Within r2SCAN+rVV10, the (10-17) surface of Ba4CaS5 [R-3m] (ending in half a plane of S over Ba, S, Ba, S and Ca, from the bulk band edges) is found to have an ionization potential of 4.76 eV.
the Ba2La2NiTe2O12 (10-17) surface [R-3] (top layer a half-occupied layer of O, then O, from the bulk band edges) was studied in r2SCAN+U, where its ionization potential equals 6.81 eV.
Within r²SCAN, the (311) surface of Ba2HfSnO6 [Fm-3m] (ending in half a plane of Sn over BaO3, from the bulk band edges) is found to have an ionization potential of 5.76 eV.
The (001) surface of Rh2O3 [Pbcn] (ending in half a plane of O over O and Rh, from the bulk band edges) was studied in HSE06, where its ionization potential equals 7.40 eV.